At the HLE17 level, the (010) surface of TbH2O2Cl (P21/m) (3.6 Å film) (remark: not the ground state) shows a maximum site-projected spin moment of 5.615 Bohr magnetons.